Computed values

Mo4Ti [R-3m, rhombohedral] was studied in HSE06, where its density of states within about 0.2 eV of the Fermi level equals 0.392 states/eV per atom.
Within PET-MAD-S 1.6 (machine-learned potential), MgPb4SeS4 [I4/m, tetragonal] is found to have a formation energy of -0.9 eV/atom.
Within LDA, the SnPb4S4Se (010) surface [Cm, monoclinic] (8.4 Å film) is found to have an ionization energy of 4.7 eV.
Within r²SCAN+rVV10, Ag substituting for Al in MnFe2Al [Fm-3m] (1 in 8) (remark: not the ground state) is found to have a density of states within about 0.4 eV of the Fermi level of 0.939 states/eV per atom, a spin polarisation near the Fermi level of -47.20 %, a net spin moment of the cell of 62.96 μB and a largest spin moment on one atom of 2.881 μB.
Ba2PdZn3Ga4 [P-4m2] was studied in r2SCAN, where its lattice constant a equals 4.533 Å and its lattice constant c equals 10.64 Å.
the Zr3Se (100) surface [I-4, tetragonal] (11.0 Å film) was studied in r²SCAN+D3(BJ), where its theoretical band gap equals 0.0 eV.
Pb3P2Se6 [P-3, trigonal] was studied in TM, where its hole mass (harmonic mean over directions) equals 0.344 m_e.
Ni2CoMo [Cmcm, orthorhombic] was studied in PBEsol, where its density of states within about 0.2 eV of the Fermi level equals 0.879 states/eV per atom, its shear modulus (Hill average) equals 105.3 GPa, its Young's modulus (Hill average) equals 279.6 GPa, its Poisson's ratio (Hill average) equals 0.327, its longitudinal speed of sound in a polycrystal equals 6.405 km/s and its transverse speed of sound in a polycrystal equals 3.248 km/s.
A neutral oxygen vacancy defect (Vac(O)) (5-fold site) in NiLaO3 [Imma, orthorhombic] (40-atom cell) was studied in HSE06, where its density of states within about 0.4 eV of the Fermi level equals 0.041 states/eV per atom, its spin polarisation near the Fermi level equals 88.30 %, its net spin moment of the cell equals 8 μB and its largest spin moment on one atom equals 1.509 μB.
Yb2GdIn3 [P-3m1] was studied in HSE06 (remark: doubtful: it includes the strain energy of another functional's geometry), where its energy of mixing from YbIn and GdIn in the Pm-3m structure equals 0.006 meV/atom.
Pt4Cu3Sn [I4/mmm] was studied in BEEF-vdW (remark: doubtful: it includes the strain energy of another functional's geometry), where its formation energy equals -0.3 eV/atom.
Au2In3 [P63/mmc] was studied in r2SCAN, where its volume equals 23 Å³/atom.
A 2D sheet of ZnPSeS2 [C2/m, monoclinic] (2 layers) was studied in HISS+SOC, where its electron affinity equals 3.4 eV.
Within PBEsol, a neutral rhodium vacancy defect (Vac(Rh)) in Pd7Rh [Fm-3m, cubic] (32-atom cell, Rh-rich) is found to have a formation energy of 1.4 eV.
Cd2Hg2ZnSe3S2 [Cm] was studied in r2SCAN, where its formation energy equals -0.6 eV/atom.
Within optB88-vdW, W9VNbTa [Imm2, orthorhombic] (remark: doubtful: it includes the strain energy of another functional's geometry) is found to have a formation energy of -0.1 eV/atom.